| crystal | system | functional | remark | initial-state Ga 1s core-level binding energy shift relative to the Ga average in the defect-free film [eV] | Ga 1s binding energy shift in the initial-state approximation, relative to the same atom without the defect [eV] |
|---|---|---|---|---|---|
| amorphous mixed oxide of indium, gallium and zinc in the atomic proportions 2:3:1 | Ga atom (bonded to 4 O; 2.86 Å from the defect) at interstitial H (charge -1; as a hydroxyl; nearest metals Ga at 2.3 Å, Zn at 2.5 Å, Zn at 2.8 Å, Ga at 2.9 Å and In at 2.9 Å) | DFT-r2SCAN | not checked against measurements; a learned potential made the glass; it may ionize in a larger cell; metals trap two of the electrons, and in HSE06 such forms are almost never as stable as charge +1; without the cell's charged background, about 0.2 eV higher per unit of positive charge; with the core hole its sign may differ | -0.56 | 0.10 |
| amorphous indium gallium oxide with an atomic In:Ga ratio of 1:5 | Ga atom (bonded to 4 O; 3.11 Å from the defect) at interstitial H (charge +1; as a hydroxyl; nearest metals Ga at 2.5 Å, Ga at 2.6 Å, In at 2.8 Å, Ga at 2.8 Å and Ga at 2.8 Å) | DFT-r2SCAN | not checked against measurements; a learned potential made the glass; includes a lasting rearrangement of the glass; without the cell's charged background, about 0.2 eV higher per unit of positive charge; with the core hole its sign may differ | 0.20 | 0.17 |
| amorphous mixed oxide of indium, gallium and zinc in the atomic proportions 3:2:1 | Ga atom (bonded to 4 O; 3.26 Å from the defect) at an O vacancy (charge +2; the missing O was bonded to 4 In; nearest metals In at 2.3 Å, In at 2.4 Å, In at 2.6 Å, In at 2.7 Å and Ga at 3.3 Å) | DFT-r2SCAN | not checked against measurements; a learned potential made the glass; the structure isn't a minimum in HSE06; without the cell's charged background, about 0.2 eV higher per unit of positive charge; with the core hole its sign may differ | 0.36 | 0.02 |
| amorphous gallium zinc oxide with an atomic Ga:Zn ratio of 2:1 | Ga atom (bonded to 4 O; 2.96 Å from the defect) at an O vacancy holding one H (charge -1; as H on metal; the missing O was bonded to 2 Ga and 1 Zn; nearest metals Zn at 1.8 Å, Ga at 1.8 Å, Ga at 2.4 Å, Ga at 3.0 Å and Ga at 3.2 Å) | DFT-r2SCAN | not checked against measurements; a learned potential made the glass; it may ionize in a larger cell; metals trap two of the electrons; without the cell's charged background, about 0.2 eV higher per unit of positive charge; with the core hole its sign may differ | -0.11 | -0.25 |
| amorphous gallium zinc oxide with an atomic Ga:Zn ratio of 1:5 | Ga atom (bonded to 4 O; 3.60 Å from the defect) at an O vacancy holding two H (charge +2; as one H on metal and a hydroxyl; the missing O was bonded to 2 Ga and 1 Zn; nearest metals Ga at 1.7 Å, Zn at 2.0 Å, Ga at 2.9 Å, Zn at 3.0 Å and Ga at 3.3 Å) | DFT-r2SCAN | not checked against measurements; a learned potential made the glass; without the cell's charged background, about 0.2 eV higher per unit of positive charge; with the core hole its sign may differ | 0.24 | 0.10 |
| amorphous mixed oxide of indium, gallium and zinc in the atomic proportions 1:1:2 | Ga atom (bonded to 4 O; 3.91 Å from the defect) at an O vacancy with one H 2.1 Å away (charge -1; as H on metal; the missing O was bonded to 1 Ga and 3 Zn; the metals nearest to the vacant site are Ga at 1.5 Å, Zn at 1.7 Å, Zn at 1.8 Å, Zn at 2.0 Å and Zn at 3.3 Å) | DFT-r2SCAN | not checked against measurements; a learned potential made the glass; it may ionize in a larger cell; metals trap two of the electrons, and in HSE06 such forms are almost never as stable as charge +1; without the cell's charged background, about 0.2 eV higher per unit of positive charge; with the core hole its sign may differ | -0.15 | 0.02 |
| amorphous In-Ga oxide (In:Ga = 2:1) | Ga atom (bonded to 5 O; 2.81 Å from the defect) at an O vacancy holding two H (charge 0; as two H on metals; the missing O was bonded to 2 In and 2 Ga; nearest metals In at 1.9 Å, Ga at 2.1 Å, In at 2.1 Å, Ga at 2.9 Å and Ga at 3.4 Å) | DFT-r2SCAN | not checked against measurements; a learned potential made the glass; includes a lasting rearrangement of the glass; with the core hole its sign may differ | -0.13 | -0.22 |
| amorphous gallium zinc oxide with an atomic Ga:Zn ratio of 5:1 | Ga atom (bonded to 4 O; 3.12 Å from the defect) at an O vacancy with one H 2.1 Å away (charge -1; as H on metal; the missing O was bonded to 3 Ga; the metals nearest to the vacant site are Ga at 1.5 Å, Ga at 1.6 Å, Ga at 2.1 Å, Ga at 3.2 Å and Zn at 3.3 Å) | DFT-r2SCAN | not checked against measurements; a learned potential made the glass; metals trap two of the electrons; without the cell's charged background, about 0.2 eV higher per unit of positive charge; with the core hole its sign may differ | -0.06 | 0.18 |
| amorphous In-Ga oxide (In:Ga = 3:1) | Ga atom (bonded to 4 O; 3.56 Å from the defect) at an O vacancy holding two H (charge 0; as two H on metals; the missing O was bonded to 2 In and 2 Ga; nearest metals Ga at 1.8 Å, In at 2.3 Å, Ga at 2.5 Å, In at 2.6 Å and Ga at 3.5 Å) | DFT-r2SCAN | not checked against measurements; a learned potential made the glass; with the core hole its sign may differ | 0.10 | 0.17 |
| amorphous In-Ga-Zn oxide (In:Ga:Zn = 1:3:2) | Ga atom (bonded to 4 O; 3.44 Å from the defect) at an O vacancy holding one H (charge -1; as H on metal; the missing O was bonded to 2 In, 1 Ga and 1 Zn; nearest metals Ga at 2.1 Å, In at 2.2 Å, Zn at 2.2 Å, In at 2.4 Å and Zn at 3.2 Å) | DFT-r2SCAN | not checked against measurements; a learned potential made the glass; it may ionize in a larger cell; metals trap two of the electrons, and in HSE06 such forms are almost never as stable as charge +1; without the cell's charged background, about 0.2 eV higher per unit of positive charge; with the core hole its sign may differ | -0.09 | -0.10 |
| amorphous mixed oxide of indium, gallium and zinc in the atomic proportions 2:1:2 | Ga atom (bonded to 4 O; 3.50 Å from the defect) at interstitial H (charge -1; as a hydroxyl; nearest metals Zn at 2.3 Å, Zn at 2.4 Å, In at 2.4 Å, Zn at 2.5 Å and Ga at 3.3 Å) | DFT-r2SCAN | not checked against measurements; a learned potential made the glass; it may ionize in a larger cell; metals trap two of the electrons, and in HSE06 such forms are almost never as stable as charge +1; without the cell's charged background, about 0.2 eV higher per unit of positive charge; with the core hole its sign may differ | 0.13 | -0.18 |
| amorphous mixed oxide of indium, gallium and zinc in the atomic proportions 1:4:1 | Ga atom (bonded to 4 O; 3.75 Å from the defect) at an O vacancy (charge +2; the missing O was bonded to 2 Ga and 1 Zn; nearest metals Ga at 2.2 Å, Zn at 2.5 Å, Ga at 2.9 Å, Ga at 3.0 Å and Ga at 3.2 Å) | DFT-r2SCAN | not checked against measurements; a learned potential made the glass; includes a lasting rearrangement of the glass; without the cell's charged background, about 0.2 eV higher per unit of positive charge; with the core hole its sign may differ | 0.27 | -0.19 |